Simulation summary

Q: What does PBEsol give for Ag2CuSn in Pmm2 (-1% uniaxial strain along [010])?
A: The unit-cell edge length a is 4.628 Å, the cell parameter along the b axis is 5.796 Å, the cell parameter along the c axis is 4.999 Å, the density is 9.855 g/cm³, the average nearest-neighbor distance is 2.821 Å and the shortest Cu–neighbor distance in the first coordination shell is 2.827 Å.

Task: estimate the PBEsol result for Zr4CoIr3Sb4 (zirconium cobalt iridium antimonide) in P-43m, #215.
Answer: VRH shear modulus G 76.66 GPa, Hill-averaged Young's modulus 198.4 GPa, elastic modulus C11 262.9 GPa, elastic modulus C12 109.1 GPa and elastic modulus C44 76.50 GPa